According to r²SCAN, L12 SnNi3 (+2.4% uniaxial strain along [001], other dimensions held) (remark: doubtful: the average over energy may be far from the value at the Fermi level itself, and can even change the other way) has a density of states N(E) averaged over approximately EF ± 0.2 eV of 0.692 states/eV per atom. According to PBEsol, Zn3Ni4Fe (P4/mmm, No. 123) (+1% biaxial strain in the (001) plane) has a density of states N(E) averaged over approximately EF ± 0.2 eV of 0.530 states/eV per atom, a degree of spin polarisation around EF of -32.29 %, a largest local magnetic moment (spin contribution) of 2.619 μB, a MCA energy (positive for easy-axis anisotropy) of 0.011 meV/atom, a magnetocrystalline anisotropy constant K (K > 0 for an easy axis) of 0.158 MJ/m³ and an orbital magnetic moment of the most magnetic element of 0.062 μB. According to LAK, Pt (Fm-3m) (-3.6% uniaxial strain along [001], other dimensions held) has a density of states N(E) averaged over approximately EF ± 0.2 eV of 1.757 states/eV per atom, an average vF of 4.227 10⁵ m/s, a strain energy of 16.46 meV/atom and a uniaxial stress (tension positive) of -9.768 GPa. According to LDA+U, Cs2KCoF6 (Fm-3m) has a density of states N(E) averaged over approximately EF ± 0.2 eV of 0.827 states/eV per atom, a degree of spin polarisation around EF of -100 % and a largest local magnetic moment (spin contribution) of 3.194 μB.